Calculated properties

According to r2SCAN, Cd₅PbS₂Se₄ (space group Cm) (+1.5% uniaxial strain along [010]) has an effective mass of electrons of 0.22 mₑ. According to PBEsol, NiIrGeSi (space group Pmc2₁) (+3.6% uniaxial strain along [001], other dimensions held) has a calculated E_gap of 0.00 eV. According to PBE, HgSiNP (space group P3m1) has a length of lattice vector a of 3.638 angstrom, a lattice parameter c of 6.192 angstrom, a crystallographic density D_x of 6.401 g/cm^3, a mean NN distance of 2.003 angstrom, a shortest N nearest-neighbour distance of 1.677 angstrom and a longest center-to-vertex distance in the N coordination polyhedron of 1.677 angstrom. At the PET-OMat-S+D3(BJ) (machine-learned potential) level, In3GaSe4 (space group P3m1) (-2.4% uniaxial strain along [1-100]) shows an energy difference ΔE with respect to the unstrained lattice of 3.041 meV per atom and an applied uniaxial stress (σ > 0 for tension) of -1.450 GPa. At the PBE level, CaCoSb (space group Pmc21) shows a length of lattice vector a of 4.495 angstrom, a unit cell dimension b of 7.440 angstrom and a lattice parameter c of 7.418 angstrom. At the SevenNet-0 (machine-learned potential) level, K₂IBr (space group P4/mmm) shows an average volume per atom of 36.8 A^3/atom. At the PBE+D3(BJ) level, Ga₃InTeSe₃ (space group P3m1) (-2.4% biaxial strain in the (0001) plane, other dimensions held) (remark: doubtful) shows an effective mass of electrons of 0.10 mₑ. According to MACE-MPA-0 (machine-learned potential), ZnSiS3 (space group R3c) has a shear modulus (VRH average) of 11.72 GPa, a VRH-averaged elastic modulus E of 32.88 GPa, an elastic constant C11 of 119.1 GPa, an elastic constant C12 of 72.13 GPa, an elastic constant C13 of 15.21 GPa and an elastic constant C33 of 89.97 GPa. According to PET-OMAD-S (machine-learned potential), C14 Os₂Y (space group P6₃/mmc) (-4.5% biaxial strain in the (0001) plane) has an average volume per atom of 16.8 A^3/atom. At the r2SCAN level, rock-salt zirconium mononitride (remark: without LO-TO splitting) shows an ω_max(Γ) of 489 cm⁻¹. At the r2SCAN level, WNbO₄ (space group I4̄m2) (+0.8% biaxial strain in the (001) plane) shows an out-of-plane strain ε_⊥ for the (001) orientation of -0.191 %. At the PBE+D4 level, zinc-blende boron phosphide shows a m_h* (harmonic average over directions) of 0.281 mₑ. At the LDA level, SbB₃N₄ (space group Imm2) (on the lattice of AlB3N4) shows a DOS near E_F (about ±0.2 eV) of 0.366 states/eV per atom. According to PBEsol, Sc4InN5 (space group C2/m) has a length of lattice vector a of 10.54 angstrom, a unit cell dimension b of 3.193 angstrom, a lattice parameter c of 7.790 angstrom, a crystallographic density D_x of 5.299 g/cm^3, a mean NN distance of 2.208 angstrom and a β (conventional cell) of 119.3 °. According to PBE0+D3(BJ), Ta₂YLuO₈ (space group C2) has a calculated lowest direct bandgap of 6.575 eV. At the PBE+U level, Cr₃LaBa₂O₉ (space group C2) shows a length of lattice vector a of 9.672 angstrom, a unit cell dimension b of 5.604 angstrom, a lattice parameter c of 6.861 angstrom and a β (conventional cell) of 90.30 °. At the PET-OMat-S (machine-learned potential) level, Os₂B₃C (space group Pmn2₁) shows an enthalpy of formation of 0.19 eV/atom. At the PBE level, bismuth scandate (BiScO₃) (space group R3m) (on the lattice of BiRuO3) shows a calculated lowest direct bandgap of 3.146 eV. As measured, unstrained SiC (3C, F-43m) has a band gap of 2.2 eV (bulk). At the HSE06@PBE level, 3C-SiC (space group F-43m) (-0.5% uniaxial strain along [001]) shows a calculated E_gap of 2.20 eV. According to r2SCAN, SnCdSe₂ (space group P6̄m2) (at 3 GPa) has a DOS near E_F (about ±0.2 eV) of 0.336 states/eV per atom. At the r2SCAN level, TaScB₂ (space group Pmn2₁) (+1.5% uniaxial strain along [010]) shows a DOS near E_F (about ±0.2 eV) of 0.482 states/eV per atom. At the r2SCAN+rVV10 level, AlGa₅P₆ (space group R3) shows a calculated E_gap of 1.79 eV. According to MACE-MPA-0 (machine-learned potential), Zn₃HgCd₂Te₆ (space group P3m1) (P3m1 order with 30% unlike pairs) has an average volume per atom of 33.2 A^3/atom. According to SevenNet-l3i5 (machine-learned potential), TiSiO4 (space group Pnc2) has a shear modulus (VRH average) of 98.91 GPa and a VRH-averaged elastic modulus E of 259.7 GPa.